When BaPr₂Sc₂O₇ in P4₂/mnm (at 600 kelvin) is calculated with r2SCAN, the frequency below which phonons contribute 50% of κL in 100 nm grains is 56 cm^-1 and the frequency below which phonons contribute 90% of κL in 100 nm grains is 303 cm^-1.

When BaBiMgF₇ in P2₁/c (at 300 kelvin) is calculated with r2SCAN, the frequency below which phonons contribute 50% of κL in 100 nm grains is 32 cm^-1 and the frequency below which phonons contribute 90% of κL in 100 nm grains is 303 cm^-1.

When ordered MgTe₀.₅S₀.₅ in I-42d (at 300 kelvin) is calculated with r2SCAN+rVV10, the frequency below which phonons contribute 50% of κL in 100 nm grains is 50 cm^-1 and the frequency below which phonons contribute 90% of κL in 100 nm grains is 144 cm^-1.

When V₂O₂(CN₂) in P-3m1 (at 300 kelvin) is calculated with r2SCAN, the frequency below which phonons contribute 50% of κL in 100 nm grains is 157 cm^-1 and the frequency below which phonons contribute 90% of κL in 100 nm grains is 294 cm^-1.

When Y2Ti2O7 in C2/m (at 300 K) is calculated with r2SCAN, the frequency below which phonons contribute 50% of κL in 100 nm grains is 84 cm^-1 and the frequency below which phonons contribute 90% of κL in 100 nm grains is 365 cm^-1.

We ran r2SCAN+U on MgMnSiO4 in Pnma (at 300 K) and found that its frequency below which phonons contribute 50% of κL in 100 nm grains is 102 cm^-1 and its frequency below which phonons contribute 90% of κL in 100 nm grains is 276 cm^-1.

When monoclinic Ta₆S (at 600 kelvin) is calculated with r2SCAN, the frequency below which phonons contribute 50% of κL in 100 nm grains is 62 cm^-1 and the frequency below which phonons contribute 90% of κL in 100 nm grains is 172 cm^-1.

We ran r2SCAN on ordered Mg₀.₅Zn₀.₅S in P3m1 (at 600 kelvin) and found that its frequency below which phonons contribute 50% of κL in 100 nm grains is 80 cm^-1 and its frequency below which phonons contribute 90% of κL in 100 nm grains is 151 cm^-1.